Simulation summary

| crystal | space group | method | computed band gap [eV] |
|---|---|---|---|
| InRbTe2 | I4/mcm, tetragonal | WC | 1.0 |
| MgAl7 | P-6m2 | r2SCAN | 0.0 |